DFT results

Ta<sub>2</sub>CuZn<sub>3</sub> (P6<sub>3</sub>/mmc), (11-20) facet
functional: r²SCAN
E<sub>surf</sub>: 2.14 J m-2

NbMoSi<sub>4</sub> (P4/mmm), (101) facet
functional: r²SCAN
E<sub>surf</sub>: 2.19 J m-2

WPt (Pmma), (100) facet
functional: r²SCAN
E<sub>surf</sub>: 2.63 J m-2

SrPt<sub>4</sub>P<sub>6</sub> (C2/c), (101) facet
functional: r²SCAN
remark: may be polar
E<sub>surf</sub>: 1.49 J m-2

Ir<sub>2</sub>Pt<sub>6</sub>BeSi<sub>3</sub> (P-4m2), (113) facet
functional: r²SCAN
E<sub>surf</sub>: 2.11 J m-2

CaTiAu2Sn2 (I-42d), (101) surface
functional: r²SCAN
remark: may be polar
E<sub>surf</sub>: 1.19 J m-2

wurtzite aluminium phosphide, (11-20) facet
functional: r²SCAN
E<sub>surf</sub>: 0.94 J m-2

Cs<sub>6</sub>PtBi<sub>2</sub> (R-3m), (02-21) facet
functional: r²SCAN
remark: perhaps lowered by a distortion
E<sub>surf</sub>: 0.18 J m-2

Os<sub>4</sub>AlSi<sub>3</sub> (P4/mmm), (110) facet
functional: GGA-PBEsol
E<sub>surf</sub>: 2.31 J m-2

CuGaGeSiP4 (I-4), (110) surface
functional: r²SCAN
remark: may be polar
E<sub>surf</sub>: 1.01 J m-2

BaHg<sub>5</sub> (P6/mmm), (11-20) facet
functional: GGA-PBEsol
E<sub>surf</sub>: 0.42 J m-2

ordered Mg<sub>0.2</sub>Cd<sub>0.8</sub>Cu (P4/m), (100) facet
functional: r²SCAN
E<sub>surf</sub>: 1.05 J m-2

TlBi3Te2I6 (Pc), (201) surface
functional: r2SCAN+rVV10
E<sub>surf</sub>: 0.26 J m-2

Cs2Sn2S3 (I213), (100) surface
functional: r²SCAN
remark: perhaps lowered by a distortion
E<sub>surf</sub>: 0.28 J m-2

Nd2Zn6PbGe2 (Amm2), (140) surface
functional: r²SCAN
E<sub>surf</sub>: 0.92 J m-2

Tl2PdAs4Se8 (C2/c), (100) surface
functional: r2SCAN+rVV10
E<sub>surf</sub>: 0.20 J m-2

ordered CuBSe<sub>1.5</sub>S<sub>0.5</sub> (C2), (210) facet
functional: r²SCAN
E<sub>surf</sub>: 0.39 J m-2

MgHg<sub>2</sub> (P6<sub>2</sub>22), (11-21) facet
functional: r²SCAN
E<sub>surf</sub>: 0.51 J m-2

Rb<sub>3</sub>Ag (P2<sub>1</sub>/m), (001) facet
functional: r²SCAN
E<sub>surf</sub>: 0.10 J m-2

SiB<sub>2</sub>C<sub>4</sub>SOClF<sub>27</sub> (P1), (02-1) facet
functional: r2SCAN+D4
E<sub>surf</sub>: 0.06 J m-2

GaSi4As (P63mc), (10-11) surface
functional: r2SCAN+rVV10
remark: may be polar
E<sub>surf</sub>: 1.40 J m-2

Zr2V3Al (P63/mmc), (0001) surface
functional: r²SCAN
E<sub>surf</sub>: 2.00 J m-2

BiCu<sub>2</sub>BS<sub>4</sub> (P3<sub>1</sub>21), (10-12) facet
functional: r²SCAN
E<sub>surf</sub>: 0.28 J m-2

Ga<sub>2</sub>GeSbAs (Imm2), (152) facet
functional: r2SCAN+rVV10
E<sub>surf</sub>: 0.84 J m-2

ZnBeSe<sub>2</sub> (P-4m2), (100) facet
functional: r²SCAN
E<sub>surf</sub>: 0.47 J m-2

Zr4O5N2 (P1), (001) surface
functional: r²SCAN
E<sub>surf</sub>: 1.21 J m-2

Ba<sub>8</sub>Pb<sub>2</sub>Sn<sub>3</sub>Sb<sub>3</sub>O<sub>24</sub> (Pm-3m), (111) facet
functional: r²SCAN
E<sub>surf</sub>: 0.99 J m-2

ZnIr<sub>2</sub>Se<sub>4</sub> (Fd-3m), (110) facet
functional: r2SCAN+rVV10
remark: may be polar
E<sub>surf</sub>: 1.20 J m-2

Ag<sub>2</sub>Bi<sub>2</sub>WO<sub>7</sub> (Cc), (40-1) facet
functional: r2SCAN+rVV10
E<sub>surf</sub>: 0.77 J m-2

indium(III) tungstate (In<sub>2</sub>W<sub>3</sub>O<sub>12</sub>) (Pm), (10-1) facet
functional: r²SCAN
E<sub>surf</sub>: 0.35 J m-2

Mo<sub>3</sub>Si<sub>4</sub> (I4/mmm), (001) facet
functional: r²SCAN
E<sub>surf</sub>: 2.36 J m-2

4H-indium(III) nitride, (0001) facet
functional: r²SCAN
E<sub>surf</sub>: 2.13 J m-2